First-principles data

Compound	Case	Theory	Remark	Result
the aqueous cleavage of the Si-N bond of Si(NHSiH3)(NH2)2-NHSiH3 (a cluster model of silicon nitride) by HF with H3PO4	3 further explicit waters, etchant at 1 mol/L, its parts already together, associative path	LC-ωPBE-D3(BJ)/SMD//B3LYP-D4	this method missed its lab check	Gibbs energy of the third intermediate relative to the separated reactants (adduct, 25 °C) -95.4 kJ/mol; Gibbs energy of the fourth transition state relative to the separated reactants (Si-N breaks, 25 °C) -69.7 kJ/mol; Gibbs energy of the product complex relative to the separated reactants (25 °C) -111.5 kJ/mol
the aqueous cleavage of the Si-Si bond of Si(SiH3)(OH)2-SiH3 (a cluster model of silicon) by HF2⁻	4 further explicit waters, etchant at 1 mol/L, associative path	ωB97M-V/SMD//B3LYP-D4	this method missed its lab check	Gibbs energy of the third intermediate relative to the separated reactants (with the bond broken and a new group on the center, 25 °C) 30.8 kJ/mol; Gibbs energy of the product complex relative to the separated reactants (25 °C) -105.2 kJ/mol
Si–N bond cleavage in water of the SiON model cluster Si(OSiH3)2(NH2)–NHSiH3 by HF2⁻ accompanied by NH4⁺	reactants plus 3 explicit H2O, preformed etchant complex conc. 1 M, associative mechanism	ωB97M-V/SMD//B3LYP-D4	this method missed its lab check	Gibbs energy of the third intermediate relative to the separated reactants (adduct, 25 °C) -34.2 kJ/mol; Gibbs energy of the fourth transition state relative to the separated reactants (Si-N breaks, 25 °C) -10.9 kJ/mol; Gibbs energy of the product complex relative to the separated reactants (25 °C) -46.6 kJ/mol
aqueous cleavage of the Si-H bond of SiH(NH2)2-H (a cluster model of hydrogen-rich nitride or polysilazane) by F⁻	associative attack at 1 molar etchant, with 3 more water molecules included explicitly	PBE0-D3(BJ)/SMD//B3LYP-D4	this method missed its lab check	Gibbs energy of the third intermediate relative to the separated reactants (with the bond broken and a new group on the center, 25 °C) 28.7 kJ/mol; Gibbs energy of the fourth transition state relative to the separated reactants (Si-N breaks and H transfer, 25 °C) 34.1 kJ/mol; Gibbs energy of the product complex relative to the separated reactants (25 °C) -40.4 kJ/mol